{"formula": "Mg₃ZnGe₂O₈", "sg": "P3̄m1", "xc": "PET-OMat-S+D3(BJ) (machine-learned potential)", "Voigt–Reuss–Hill shear modulus [GPa]": 46.97, "polycrystalline Young's modulus (Hill) [GPa]": 124.3, "elastic stiffness c11 [GPa]": 157.4, "elastic stiffness c12 [GPa]": 98.44, "elastic stiffness c13 [GPa]": 61.91, "elastic stiffness c33 [GPa]": 322.4}
{"formula": "Hf3ZrTi2N6", "sg": "P4/mmm", "xc": "PET-OMat-S (machine-learned potential)", "Voigt–Reuss–Hill shear modulus [GPa]": 139.7, "polycrystalline Young's modulus (Hill) [GPa]": 353.9, "elastic stiffness c11 [GPa]": 440.1, "elastic stiffness c12 [GPa]": 205.8, "elastic stiffness c13 [GPa]": 124.1, "elastic stiffness c33 [GPa]": 491.1}
{"formula": "ordered Mo₂.₅W₀.₅Pt", "sg": "C2/m", "xc": "MACE-MPA-0 (machine-learned potential)", "Voigt–Reuss–Hill shear modulus [GPa]": 56.94, "polycrystalline Young's modulus (Hill) [GPa]": 156.7, "frequency of the highest optical mode at Γ in the computed cell [cm⁻¹]": 165.0, "energy of mixing ΔE_mix (reference states: Mo₃Pt and W₃Pt, both in space group P2/m) [meV atom⁻¹]": 0.145, "Poisson's ratio (Hill)": 0.376, "longitudinal acoustic velocity (polycrystalline average) [km/s]": 4.533}
{"formula": "cobalt zinc germanide (Co₂ZnGe₂)", "sg": "P3̄m1", "xc": "SevenNet-l3i5 (machine-learned potential)", "Voigt–Reuss–Hill shear modulus [GPa]": 45.56, "polycrystalline Young's modulus (Hill) [GPa]": 122.5, "elastic stiffness c11 [GPa]": 173.5, "elastic stiffness c12 [GPa]": 81.54, "elastic stiffness c13 [GPa]": 95.60, "elastic stiffness c33 [GPa]": 355.2}
{"formula": "KGeO₆I", "sg": "P312", "xc": "PBEsol+D3(BJ)", "Voigt–Reuss–Hill shear modulus [GPa]": 33.90, "polycrystalline Young's modulus (Hill) [GPa]": 86.53, "elastic stiffness c11 [GPa]": 196.1, "elastic stiffness c12 [GPa]": 87.27, "elastic stiffness c13 [GPa]": 23.75}
{"formula": "Zn₃CdAs₄P₄", "sg": "P1", "xc": "PET-MAD-S 1.6 (machine-learned potential)", "Voigt–Reuss–Hill shear modulus [GPa]": 28.78, "polycrystalline Young's modulus (Hill) [GPa]": 71.93, "frequency of the highest optical mode at Γ in the computed cell [cm⁻¹]": 368.5, "energy of mixing ΔE_mix (reference states: CdAsP and ZnAsP, both in space group I212121) [meV atom⁻¹]": 7.733, "Poisson's ratio (Hill)": 0.250, "longitudinal acoustic velocity (polycrystalline average) [km/s]": 4.234}
{"formula": "Na₂HgSnSeS₃", "sg": "P1", "xc": "SevenNet-0 (machine-learned potential)", "Voigt–Reuss–Hill shear modulus [GPa]": 6.40, "polycrystalline Young's modulus (Hill) [GPa]": 17.77, "frequency of the highest optical mode at Γ in the computed cell [cm⁻¹]": 317.9, "energy of mixing ΔE_mix (reference states: Na₂HgSnSe₄ and Na₂HgSnS₄, both in space group I4̄) [meV atom⁻¹]": 0.418, "Poisson's ratio (Hill)": 0.388, "longitudinal acoustic velocity (polycrystalline average) [km/s]": 3.000}
{"formula": "tantalum palladium sulfide (TaPdS₂)", "sg": "P6̄m2", "xc": "PET-OMat-S (machine-learned potential)", "Voigt–Reuss–Hill shear modulus [GPa]": 35.43, "polycrystalline Young's modulus (Hill) [GPa]": 95.66, "elastic stiffness c11 [GPa]": 128.6, "elastic stiffness c12 [GPa]": 59.98, "elastic stiffness c13 [GPa]": 82.54, "elastic stiffness c33 [GPa]": 363.4}
{"formula": "post-perovskite CaPtO₃", "xc": "DFT (PBEsol)", "Voigt–Reuss–Hill shear modulus [GPa]": 75.27, "polycrystalline Young's modulus (Hill) [GPa]": 196.2, "Poisson's ratio (Hill)": 0.303, "longitudinal acoustic velocity (polycrystalline average) [km/s]": 5.667, "vt (polycrystal) [km/s]": 3.011}
{"formula": "KNO2", "sg": "C2", "xc": "DFT (PBEsol)", "Voigt–Reuss–Hill shear modulus [GPa]": 5.05, "polycrystalline Young's modulus (Hill) [GPa]": 13.88, "Poisson's ratio (Hill)": 0.374, "longitudinal acoustic velocity (polycrystalline average) [km/s]": 3.590, "vt (polycrystal) [km/s]": 1.612}
{"formula": "SnPb3Te4", "sg": "Pm-3m", "xc": "DFT-LDA", "Voigt–Reuss–Hill shear modulus [GPa]": 30.45, "polycrystalline Young's modulus (Hill) [GPa]": 75.95, "frequency of the highest optical mode at Γ in the computed cell [cm⁻¹]": 91.22, "energy of mixing ΔE_mix (reference states: PbTe and SnTe, both in space group Fm3̄m) [meV atom⁻¹]": 4.787, "Poisson's ratio (Hill)": 0.247, "longitudinal acoustic velocity (polycrystalline average) [km/s]": 3.332}
{"formula": "Hg₃ZnSTe₃", "sg": "R3m", "xc": "DFT (PBEsol)", "Voigt–Reuss–Hill shear modulus [GPa]": 15.26, "polycrystalline Young's modulus (Hill) [GPa]": 41.26, "elastic stiffness c11 [GPa]": 70.28, "elastic stiffness c12 [GPa]": 34.64, "elastic stiffness c13 [GPa]": 31.91, "elastic stiffness c33 [GPa]": 80.20}